{"formula": "AlGaIn2Sb4", "sg": "P-4m2", "case": "boron-for-gallium substitution, 1 in 4", "xc": "GGA-PBEsol", "substitution energy [eV]": 1.95}
{"formula": "Pt5Pd3Zr4Mg4", "sg": "Cm", "xc": "GGA-PBEsol", "ΔE_f [eV per atom]": -0.84}
{"formula": "TiSnS3Se", "sg": "P3m1", "xc": "PBE0", "theoretical maximum bandgap in the neighbourhood of the Fermi energy [eV]": 1.329, "theoretical HOMO-LUMO gap [eV]": 1.329}
{"formula": "Ir3Ca2Si", "sg": "R-3m", "xc": "r²SCAN", "cell parameter a [Å]": 5.494, "c-axis lattice parameter [Å]": 11.84}